Simulation summary

gas-phase protolysis Ru(MeCp)2 + CH3OH → Ru(CH3O)(MeCp) + MeCpH, MeCpH: 1-methylcyclopentadiene; ωB97X-D3(BJ); bond length r(Ru–C) (reactant 1, reacting bond): 2.16 angstrom; MBO of the reacting Ru–C bond in reactant 1: 2.42; Hirshfeld atomic charge on ruthenium in reactant 1: 0.30 e; length of the reacting H–O bond in the second reactant: 0.96 angstrom; Mayer bond order in reactant 2 of the H–O bond involved in the reaction: 0.98
gas-phase insertion Ru(CH3)Cp(CO)2 + SiF2 → Ru(SiF2CH3)Cp(CO)2; ωB97X-D3(BJ); product Ru-C distance for the bond that was broken: 3.63 angstrom; Ru–C Mayer bond order in the product (broken bond): 0.00; r_Ru–Si (new bond, product geometry): 2.32 angstrom; Mayer's bond order for the new ruthenium-silicon bond in the reaction product: 0.90; r_Si–C (new bond, product geometry): 1.86 angstrom; Mayer's bond order for the new silicon-carbon bond in the reaction product: 1.15
transition state of the gas-phase protolysis Ru(MeCp)2 + N2H4 → Ru(NH2NH)(MeCp) + MeCpH, singlet path; MeCpH: 1-methylcyclopentadiene; ωB97X-D3(BJ); breaking ruthenium–carbon bond distance: 2.35 angstrom; Mayer bond order (MBO) of the Ru–C bond being broken: 0.92; breaking hydrogen–nitrogen bond distance: 1.30 angstrom; Mayer bond order (MBO) of the H–N bond being broken: 0.38; bond-forming Ru···N distance: 2.06 angstrom; BO_Mayer(Ru–N) of the forming bond: 0.94